Simulation summary

With r2SCAN, we obtain for a (10-10)-oriented WCoP2 surface (P63/mmc, #194) (P termination above WCo) an outer atoms move out from slab middle (P) of 0.03 Å.

With r2SCAN, we obtain for a (100)-oriented Sc4RuPt3 surface (P4/mmm, #123) (half a plane of Sc termination above RuPt3) an outer atoms move out from slab middle (Sc) of -0.23 Å.

Calculations on the (100) surface of CdSiN2 (Pna21) (ending in N over CdSi) with r2SCAN yield an outer atoms move out from slab middle (N) of -0.02 Å.

Calculations on a (101)-oriented TmPt2Si2 surface (I4/mmm, #139) (half a plane of Tm termination above Pt) with r2SCAN yield an outer atoms move out from slab middle (Tm) of -0.34 Å.